* Ba₂InTe₄ in P1̄, No. 2: r2SCAN+rVV10 electrons per atom (filled shells, Ba 5p) 6.0, band centre from the valence band top (filled shells, Ba 5p) -13.08 eV, electrons per atom (filled shells, In 5s) 1.1, band centre from the valence band top (filled shells, In 5s) -5.95 eV, electrons per atom (filled shells, In 5p) 1.8, electrons per atom (filled shells, Te 5s) 1.8
* CsCl-type RhZn: r2SCAN electrons per atom (filled shells, Rh 4d) 8.7, band centre from the Fermi level (filled shells, Rh 4d) -1.90 eV, electrons per atom (filled shells, Zn 3d) 10, band centre from the Fermi level (filled shells, Zn 3d) -6.68 eV
* Sc₂TiZnC in P4/mmm, No. 123: r2SCAN electrons per atom (filled shells, Sc 3d) 1.9, band centre from the Fermi level (filled shells, Sc 3d) -1.66 eV, electrons per atom (filled shells, Ti 3d) 2.8, band centre from the Fermi level (filled shells, Ti 3d) -1.55 eV, electrons per atom (filled shells, Zn 3d) 9.9, band centre from the Fermi level (filled shells, Zn 3d) -6.54 eV
* TiNb₄Sn in Cmmm, No. 65: r2SCAN electrons per atom (filled shells, Ti 3d) 2.9, band centre from the Fermi level (filled shells, Ti 3d) -1.42 eV, electrons per atom (filled shells, Nb 4d) 4.3, band centre from the Fermi level (filled shells, Nb 4d) -1.73 eV, electrons per atom (filled shells, Sn 5s) 1.3, band centre from the Fermi level (filled shells, Sn 5s) -8.35 eV
* V₃WRu₂ in Cmmm, No. 65: r2SCAN electrons per atom (filled shells, V 3d) 3.8, band centre from the Fermi level (filled shells, V 3d) -2.67 eV, electrons per atom (filled shells, W 5d) 5.1, band centre from the Fermi level (filled shells, W 5d) -2.90 eV, electrons per atom (filled shells, Ru 4d) 7.3, band centre from the Fermi level (filled shells, Ru 4d) -3.54 eV
* Sr2PbI6 in C2/m: r2SCAN+rVV10 electrons per atom (filled shells, Pb 6s) 2.0, band centre from the valence band top (filled shells, Pb 6s) -6.69 eV, electrons per atom (filled shells, Pb 6p) 1.6, electrons per atom (filled shells, I 5p) 5.6, band centre from the valence band top (filled shells, I 5p) -1.29 eV
* La6C2NS3 in C2/m: r2SCAN electrons per atom (filled shells, La 5d) 1.7, band centre from the Fermi level (filled shells, La 5d) -2.47 eV, electrons per atom (filled shells, La 4f) 0.2, band centre from the Fermi level (filled shells, La 4f) -2.13 eV, electrons per atom (filled shells, C 2p) 3.2, band centre from the Fermi level (filled shells, C 2p) -1.21 eV
* CsRbSnTe₃ in P1̄, No. 2: r2SCAN+rVV10 electrons per atom (filled shells, Sn 5p) 2.3, electrons per atom (filled shells, Te 5s) 1.8, band centre from the valence band top (filled shells, Te 5s) -9.95 eV, electrons per atom (filled shells, Te 5p) 4.7, band centre from the valence band top (filled shells, Te 5p) -1.17 eV
* BaTb₂S₄ in Pnma, No. 62: r2SCAN+rVV10 electrons per atom (filled shells, Ba 5p) 6.0, band centre from the valence band top (filled shells, Ba 5p) -11.94 eV, electrons per atom (filled shells, Tb 5d) 1.8, electrons per atom (filled shells, S 3p) 4.9, band centre from the valence band top (filled shells, S 3p) -1.70 eV
* Cs4AuHCl2 in P2/m: r2SCAN+rVV10 electrons per atom (filled shells, Cs 5p) 6.0, band centre from the valence band top (filled shells, Cs 5p) -8.11 eV, electrons per atom (filled shells, Au 5d) 10, band centre from the valence band top (filled shells, Au 5d) -2.07 eV, electrons per atom (filled shells, H 1s) 1.6, band centre from the valence band top (filled shells, H 1s) -0.08 eV
* Mn₂Au₈Ga in C2/m, No. 12: r2SCAN electrons per atom (filled shells, Ga 4p) 2.4, band centre from the Fermi level (filled shells, Ga 4p) -4.32 eV
* BaMnO₂Cl in Cmcm, No. 63: r2SCAN+U electrons per atom (filled shells, Ba 5p) 5.9, band centre from the valence band top (filled shells, Ba 5p) -10.62 eV, electrons per atom (filled shells, Mn 3d) 5.0, band centre from the valence band top (filled shells, Mn 3d) -2.74 eV, electrons per atom (filled shells, O 2p) 5.2, band centre from the valence band top (filled shells, O 2p) -1.96 eV
* La₄PtAl in P2₁/m, No. 11: r2SCAN electrons per atom (filled shells, Al 3p) 2.0, band centre from the Fermi level (filled shells, Al 3p) -1.31 eV
* NaTeO₂Cl in P2₁/m, No. 11: r2SCAN electrons per atom (filled shells, Te 5s) 1.4, band centre from the valence band top (filled shells, Te 5s) -8.28 eV, electrons per atom (filled shells, Te 5p) 1.9, band centre from the valence band top (filled shells, Te 5p) -4.14 eV, electrons per atom (filled shells, Cl 3p) 5.7, band centre from the valence band top (filled shells, Cl 3p) -1.08 eV
* AgMn(PO₄)₂ in P1̄, No. 2: r2SCAN+U electrons per atom (filled shells, Ag 4d) 9.5, band centre from the valence band top (filled shells, Ag 4d) -2.61 eV, electrons per atom (filled shells, Mn 3d) 4.7, band centre from the valence band top (filled shells, Mn 3d) -4.33 eV, electrons per atom (filled shells, P 3p) 1.0, band centre from the valence band top (filled shells, P 3p) -5.22 eV
* PdPt₃Ge₄ in Pm, No. 6: r2SCAN electrons per atom (filled shells, Ge 4p) 2.7, band centre from the Fermi level (filled shells, Ge 4p) -4.54 eV
* Sr₂YScSe₄ in P2/m, No. 10: r2SCAN+rVV10 electrons per atom (filled shells, Y 4d) 2.1, electrons per atom (filled shells, Sc 3d) 1.9, band centre from the Fermi level (filled shells, Sc 3d) -2.96 eV, electrons per atom (filled shells, Se 4p) 5.0, band centre from the Fermi level (filled shells, Se 4p) -4.67 eV
* Nb₂Fe₃Pt in P6₃/mmc, No. 194: r2SCAN electrons per atom (filled shells, Nb 4d) 4.4, band centre from the Fermi level (filled shells, Nb 4d) -2.28 eV, electrons per atom (filled shells, Fe 3d) 6.7, band centre from the Fermi level (filled shells, Fe 3d) -2.91 eV, electrons per atom (filled shells, Pt 5d) 8.8, band centre from the Fermi level (filled shells, Pt 5d) -4.65 eV
* HfZr₂Sn in P4/mmm, No. 123: r2SCAN electrons per atom (filled shells, Hf 5d) 3.0, band centre from the Fermi level (filled shells, Hf 5d) -1.71 eV, electrons per atom (filled shells, Zr 4d) 3.2, band centre from the Fermi level (filled shells, Zr 4d) -1.63 eV, electrons per atom (filled shells, Sn 5s) 1.3, band centre from the Fermi level (filled shells, Sn 5s) -8.32 eV
* C₁₇H₁₅NO₅ in P1̄, No. 2: r2SCAN+rVV10 electrons per atom (filled shells, N 2p) 1.8, band centre from the valence band top (filled shells, N 2p) -8.66 eV
* LiZnGe in P-6m2: r2SCAN electrons per atom (filled shells, Zn 3d) 10, band centre from the Fermi level (filled shells, Zn 3d) -7.48 eV, electrons per atom (filled shells, Ge 4s) 1.6, band centre from the Fermi level (filled shells, Ge 4s) -8.54 eV, electrons per atom (filled shells, Ge 4p) 3.9, band centre from the Fermi level (filled shells, Ge 4p) -2.66 eV
* Ti₃SnB in P6₃/mmc, No. 194: r2SCAN electrons per atom (filled shells, B 2p) 2.5, band centre from the Fermi level (filled shells, B 2p) -2.90 eV
* Mg₂ZnAl₂ in P4/mbm, No. 127: r2SCAN electrons per atom (filled shells, Zn 3d) 9.9, band centre from the Fermi level (filled shells, Zn 3d) -7.81 eV, electrons per atom (filled shells, Al 3p) 3.2, band centre from the Fermi level (filled shells, Al 3p) -3.14 eV
* AgZrF₅ in Immm, No. 71: r2SCAN electrons per atom (filled shells, Ag 4d) 9.9, band centre from the valence band top (filled shells, Ag 4d) -0.81 eV, electrons per atom (filled shells, Zr 4d) 1.5, band centre from the valence band top (filled shells, Zr 4d) -5.47 eV, electrons per atom (filled shells, F 2p) 5.6, band centre from the valence band top (filled shells, F 2p) -4.50 eV